DFT results

When interstitial vanadium (V, which isn't a vacancy) in diamond cubic Si (Fd-3m) (charge 0, spin 5/2, about Td symmetry, nucleus: Si with 4 Si at 2.35 to 2.36 Å, 4.51 Å from the atom with the most spin, mean of 12 alike) is calculated with HSE06 (remark: the ground state is unsure; the isotropic part lacks core polarization), the A_iso(²⁹Si) is -4.16 MHz and the axial component b of the ²⁹Si hyperfine tensor (A∥ = a + 2b) is -0.07 MHz.
We ran HSE06 on a vacancy of C next to a vacancy of Si in 4H-SiC (P63mc) (4H polytype, charge 0, spin 1, on the hexagonal site of Si and the quasi-cubic site of C, about Cs symmetry, nucleus: Si with 4 C at 1.83 to 1.91 Å, 1.83 Å from the atom with the most spin, mean of 2 alike, the 2nd highest in isotropic coupling's size of 3 such) (remark: the ground state is unsure; the isotropic part lacks core polarization) and found that its A_iso(²⁹Si) is 12.5 MHz and its axial component b of the ²⁹Si hyperfine tensor (A∥ = a + 2b) is 0.14 MHz.